DFT results

Q: What does hybrid DFT (HSE06) give for TlHgF3 in R3c?
A: The formation energy is -1.62 eV per atom.

Task: estimate the DFT (r2SCAN) result for Sc₃Pd₄ in R3̄.
Answer: formation energy -0.92 eV per atom

Task: estimate the DFT (PBE) result for PrRh₂Ge₂ in I4/mmm.
Answer: formation energy -0.88 eV per atom

Q: What does r2SCAN+rVV10 give for La2PoTe in R-3m?
A: The formation energy is -1.67 eV per atom.

Task: estimate the DFT (PBEsol) result for CrSe in P4/nmm.
Answer: formation energy -0.30 eV per atom

Q: What does r2SCAN+rVV10 give for TiAsS in Immm?
A: The formation energy is -1.13 eV per atom.

Q: What does r2SCAN+U give for Mn₂F₅ in P1̄?
A: The formation energy is -2.86 eV per atom.

Task: estimate the DFT (PBE) result for Hf₂Re in P6₃/mmc.
Answer: formation energy 0.10 eV per atom

Q: What does DFT (r2SCAN) give for NiPtAs in P6̄2m?
A: The formation energy is -0.14 eV per atom.

Task: estimate the hybrid DFT (HSE06) result for Li₃PO₂F₄ in Amm2.
Answer: formation energy -2.74 eV per atom

Task: estimate the HSEsol result for CsNa₂Sb in Fm3̄m.
Answer: formation energy -0.45 eV per atom

Task: estimate the DFT (r2SCAN) result for Mg2RhPb in F-43m.
Answer: formation energy -0.15 eV per atom